| Crystal | Symmetry | System | Method | Remark | Result |
|---|---|---|---|---|---|
| alpha-NbO2 | I4_1/a, #88 | at 6 GPa | PET-MAD-S 1.6 (machine-learned potential) | without LO-TO splitting | highest optical phonon frequency at Γ 778 cm⁻¹ |
| Ti4CuAl | P4/mmm | -1.5% biaxial strain in the (110) plane | LDA (VWN) | - | density of states within about 0.2 eV of the Fermi energy 0.903 states/eV per atom |